{"formula": "MgMnO2", "sg": "R-3m", "xc": "r2SCAN+U", "volumetric mass density [g/cm³]": 4.55, "decomposition energy ΔE_d (compound minus competing phases) [meV/atom]": 18}
{"formula": "mattagamite (cobalt ditelluride)", "xc": "r²SCAN", "volumetric mass density [g/cm³]": 7.77, "decomposition energy ΔE_d (compound minus competing phases) [meV/atom]": -34, "E_coh [eV atom⁻¹]": 3.26, "total density of states (TDOS) at E_F [per eV per atom]": 0.25, "experiment": "density = 8 g/cm³ (marcasite, from X-ray cell), cohesive energy = 3.1 eV per atom (marcasite, atomization enthalpy at 298 K, emf cell)"}
{"formula": "Ge3WN6", "sg": "P2_1/m", "xc": "r²SCAN", "enthalpy of formation [eV atom⁻¹]": -0.17}
{"formula": "V2Au3P3 (vanadium gold phosphide)", "sg": "P-6m2", "xc": "r2SCAN+rVV10", "total magnetic moment per atom [μB/atom]": 0.00}
{"formula": "CrSn2O6 (chromium tin oxide)", "sg": "P2_12_12", "xc": "r2SCAN+U+rVV10", "remark": "the magnetic order is undecided", "maximum local magnetic moment [μB]": 1.97, "J_s [T]": 0.23, "modulus of the electron spin polarization P(E_F) [%]": 100, "energy change from FM to the most stable non-FM ordering [meV per magnetic atom]": 0.0}
{"formula": "GeSiSe4", "sg": "Aea2", "xc": "r2SCAN+rVV10", "enthalpy of formation [eV atom⁻¹]": -0.40}
{"formula": "LaMnF6 (lanthanum manganese fluoride)", "sg": "Pnma", "xc": "r2SCAN+U", "calculated smallest valence-to-conduction band separation at the same k-point [eV]": 2.13}
{"formula": "Pt4Ge", "sg": "P4/nbm", "xc": "r²SCAN", "enthalpy of formation [eV atom⁻¹]": -0.15}
{"formula": "CdAlSbSe", "sg": "Cc", "case": "(110) surface", "xc": "r2SCAN+rVV10", "surface energy γ [J/m²]": 0.60}
{"formula": "NiAuB (nickel gold boride)", "sg": "P4/nmm", "xc": "r²SCAN", "enthalpy of formation [eV atom⁻¹]": 0.12}
{"formula": "Rh5As4P", "sg": "P4/mmm", "xc": "r2SCAN+rVV10", "V/N [A^3/atom]": 15.7}
{"formula": "FeAl2Sb3 (iron aluminum antimonide)", "sg": "P3m1", "xc": "r²SCAN", "volumetric mass density [g/cm³]": 4.56, "E_coh [eV atom⁻¹]": 3.23}